Computed values

derived from AMSET without the carriers' screening of phonons (r2SCAN's bands fitted to HSE06's, with spin-orbit coupling), and from the phonons' Boltzmann equation (r2SCAN+rVV10) predicts that Se$_{8}$S [P2/c] (temperature: 600, bands: hse06, carriers: electrons, doping: 19) has a peak figure of merit with electrons at 600 K for the lattice scaled from 300 K of 2.10.
r2SCAN gives NiPdO$_{2}$ [R-3m] (remark: the magnetic order is undecided) a magnetic moment of 0.3 μB per atom.
r2SCAN predicts that TaOsP [Pnma] has a shear modulus of 114 GPa and a Young's modulus of 304 GPa.
phonons at Γ and the response to a field (r2SCAN+rVV10) predicts that LaAsSe [Pnma] (temperature: 600, bands: hse06, carriers: holes, doping: 19) has a static permittivity, as AMSET was given it of 17.8 and a polar phonon's effective energy of 22 meV.